Simulation summary

When Zr3N (space group #167) (ε_biax = -2.25% in the (0001) plane, all other strains zero) is calculated with PBEsol, the DOS at E_F is 0.840 states/eV per atom, the strain-induced change in total energy is 19.32 meV atom⁻¹ and the average in-plane stress (σ_xx + σ_yy)/2 (tensile > 0) is -8.142 GPa.
When HfSSe (space group #156) ([11-20] axis strained uniaxially by +2%) is calculated with rVV10, the lowest q = 0 optical phonon frequency ν_opt (minus sign if imaginary) is 93.62 cm⁻¹.
When a 2D form of WO2 is calculated with PBE, the EA is 5.0 eV.
We ran EAM (force field) on face-centered cubic Au and found that its arithmetic mean of the Voigt and Reuss shear moduli is 27.54 GPa, its VRH Young's modulus is 78.33 GPa, its C11 is 186.6 GPa, its C12 is 157.5 GPa and its C44 is 42.22 GPa. Measurements on it find a shear modulus of 27 GPa (polycrystal, pure, annealed), a Young's modulus of 80 GPa (fcc, 293 K), a C11 of 196 GPa (single crystal), a C12 of 162 GPa (fcc) and a C44 of 41.5 GPa (fcc, single crystal, 298 K).
We ran LAK on PtCd2Zn (space group P4/mmm) (remark: doubtful: it includes the strain energy of another functional's geometry) and found that its formation energy per atom is -0.1 eV/atom.
We ran HSE06@PBE on RuLa2LiO6 (space group #14) (under biaxial strain of -2.25% in the (010) plane) and found that its computed band gap E_g is 2.1 eV.
We ran r2SCAN+rVV10 on ReSnS3Te (space group #156) and found that its near-Fermi-level density of states (DOS, window half-width ≈ 0.2 eV) is 0.472 states/eV per atom.
When VBr2 (space group #164) is calculated with PBE+D3(BJ) (remark: not the ground state), the K_0 is 25 GPa. In experiments on it, the bulk modulus is 23.9 GPa.